Simulation summary

rev-vdW-DF2 gives the dissociation of adsorbed Ru(CH3C(CH)C(CH2)CH3) into adsorbed Ru and adsorbed CH3C(CH)C(CH2)CH3 on Al/Ru-terminated RuAl(110) a Ru-C bond length in the transition state (breaking bond) of 2.99 angstrom, an absolute value of the transition-state imaginary frequency, frozen slab of 38 cm-1, a net atomic Bader charges summed over the adsorbate in the transition state of -1.60 e and a ZPE correction to the forward barrier of -0.07 eV.
rev-vdW-DF2 predicts that the dissociation of Ru(CH2CHCHCH2)(CO)3* into Ru(CH2CHCHCH2)(CO)2* and CO* on the Ru(0001) surface precovered with CO at 7.5 nm⁻² (1.59 nm² cell) (remark: the saddle has no imaginary mode on a rigid slab) has a Ru-C bond length in the transition state (breaking bond) of 2.51 angstrom, a net atomic Bader charges summed over the adsorbate in the transition state of -0.94 e and a ZPE correction to the forward barrier of -0.01 eV.